DFT results

m-HfO2 (001) slab in vacuum (P21/c, 8 cation layers), H2O uptake: 2 per 26 Å² per face; PBEsol on r2SCAN+rVV10 geometries (remark: the same calculation in r2SCAN+rVV10 missed its lab check); γ_surf (mean of both faces, relative to the crystal and free H2O at 0 K): -0.14 J/m2; [E(slab + n H2O) − E(bare slab) − n E(H2O)]/n: -1.517 eV
m-Hf0.5Zr0.5O2 (011) slab in vacuum (P21/c, 8 cation layers), Hf/Zr in alternate layers, double-sided adsorption, 5 H2O per side, cell area 38 Å²; r2SCAN on r2SCAN+rVV10 geometries (remark: the same calculation in r2SCAN+rVV10 missed its lab check); γ_surf (mean of both faces, relative to the crystal and free H2O at 0 K): -0.80 J/m2; [E(slab + n H2O) − E(bare slab) − n E(H2O)]/n: -1.155 eV
free-standing (101) slab of polar orthorhombic (Pca21) ZrO2 with 6 cation layers, polar c axis, 37 Å² surface cell with 3 H2O adsorbed per face and 1 H⁺ moved from the P+ face to the P− face; r2SCAN+rVV10 (remark: not checked against measurements); γ_surf (mean of both faces, relative to the crystal and free H2O at 0 K): -0.10 J/m2; formation energy relative to monoclinic P21/c bulk and gas-phase H2O at 0 K: -4.5 meV per cation; total energy of the corresponding bulk phase relative to the bulk m-phase (P21/c): 34.8 meV per cation; H2O uptake energy per cell with respect to the clean slab (negative values favor uptake): -9.978 eV